First-principles data

1. Cl-covered Si(001)-2×1, reaction PH3(g) + Cl* → PH2* + HCl(g) (exchange with a surface group; the two bonds swap partners) at a surface Si atom, 2.36 nm² cell: rev-vdW-DF2//r²SCAN+rVV10 (remark: not checked against measurements) adsorption energy prior to reaction, negative for binding -0.12 eV, ΔE_rxn from the separated reactants to the separated products 0.42 eV, pre-desorption reaction energy, from separated reactants to adsorbed products 0.72 eV
2. clean Si0.5Ge0.5(001)-2×1, strained to the lattice of Si (−2.0%), reaction SiH4(g) → SiH3* + H* (dissociative adsorption; SiH3 goes to the Si atom and H to the Ge atom) at the two atoms of one dimer (bare Si and bare Ge), 2.36 nm² cell: rev-vdW-DF2//r²SCAN+rVV10 (remark: not checked against measurements; one random arrangement of the alloy) adsorption energy prior to reaction, negative for binding -0.28 eV, product energy referenced to the separated reactants -1.58 eV
3. hydroxylated monoclinic-phase HfO2 (-111), OH site density 2.3 per nm² terminal plus 2.3 per nm² bridging, reaction O-Hf(C5H5)(NMe2)2* + H2O → O-Hf(C5H5)(NMe2)(OH)* + HNMe2 (co-reactant's ligand exchange; following O-H* + HfCp(NMe2)3 → O-Hf(C5H5)(NMe2)2* + HNMe2; the grafted Hf is bonded to two O of the surface), surface supercell of 1.31 nm²: ωB97M-V//r²SCAN+rVV10 (remark: not checked against measurements) adsorption energy prior to reaction, negative for binding -1.34 eV, ΔE_rxn from the separated reactants to the separated products -1.02 eV, pre-desorption reaction energy, from separated reactants to adsorbed products -0.03 eV
4. OH-terminated SiO2(101) (α-cristobalite, single silanols, 4.9 OH nm⁻²), etch step (*O)3SiBr + H2O(g) → (*O)2SiBr(OH) + *OH (H2O breaking the Si-O back bond), in-plane cell area of 1.63 nm²: r²SCAN+rVV10 (remark: not checked against measurements) pre-reaction adsorption energy (negative = favorable) -0.65 eV, relative energy of the product (separated reactants = 0) 0.93 eV, ΔEr for the best of the sites examined (separated reactants to product) -0.19 eV
5. clean Ge(100)-p(2×2) with buckled dimers, etch step NF3(g) → F (on 1 Ge) + NF2 (on 1 Ge) (NF3 breaking its N-F bond), cell area 1.28 nm²: HSE06-D3(BJ)//r²SCAN+rVV10 (remark: not checked against measurements) pre-reaction adsorption energy, negative for a bound state -0.20 eV, energy of reaction, separated reactants to product -3.04 eV
6. pristine amorphous InGaZnO4 surface, etch step HCl(g) → Cl (on 2 Zn) + H (on 1 O) (HCl splitting its H-Cl bond, starting over Ga and O), cell area 1.16 nm²: ωB97M-V//r²SCAN+rVV10 (remark: not checked against measurements; one patch of a glass that a learned potential made) pre-reaction adsorption energy, negative for a bound state -0.43 eV, energy of reaction, separated reactants to product -2.66 eV
7. β-Si3N4(0001) with 6.0 NH2 and 6.0 NH per nm², reaction N-WCl4* + NH3 → N-WCl3(NH2)* + HCl (co-reactant's ligand exchange; following N-H* + WCl5 → N-WCl4* + HCl; the grafted W is bonded to one N of the surface; one surface proton has also moved), 1.50 nm² cell: HSE06-D3(BJ)//r²SCAN+rVV10 (remark: not checked against measurements) adsorption energy prior to reaction, negative for binding -0.92 eV, ΔE_rxn from the separated reactants to the separated products 0.76 eV, ΔE_rxn from the separated reactants to the separated products, at the most favourable site found 0.62 eV, pre-desorption reaction energy, from separated reactants to adsorbed products 0.07 eV, energy needed to release the adsorbed product into the gas phase 0.69 eV